First-principles data

[EAM (force field)] Mo2Ni (I4/mcm): volume = 14.2 Å³ per atom
[r2SCAN+D3(BJ)] monoclinic ScInAlN3 (P2/m), neutral indium vacancy (site 2 of 2), 48-atom supercell: largest spin moment on one atom = 0.101 μB
[DFT-r2SCAN] hexagonal Sr6RhGa2 (P-62m): volume = 34.1 Å³ per atom
[HISS] monoclinic Fe2Co3Pd2 (C2/m) (remark: doubtful: it relaxed to a cell whose proportions differ from the given one's by over 8%): calculated band gap = 0.00 eV
[DFT (LDA)] MgV4AlC2 (P-6m2), (11-20) surface, 7.3 Å film: work function = 3.87 eV
[optB88-vdW] trigonal TlMnSbI6 (P312), neutral interstitial hydrogen atom, pure-element reservoirs, 27-atom supercell (remark: doubtful: it includes the strain energy of another functional's geometry): defect formation energy = 0.93 eV
[DD-r2SCANH] orthorhombic CaZrO3 (Pnma), ruthenium substitutional on zirconium, site fraction 1/8: calculated widest gap near the Fermi level = 3.223 eV, calculated gap between filled and empty levels = 3.223 eV, net spin moment of the cell = 2 μB, largest spin moment on one atom = 1.361 μB
[DFT-HSE06] IrCo4Pt (P-3m1), (10-10) surface, 4.5 Å film: work function = 4.60 eV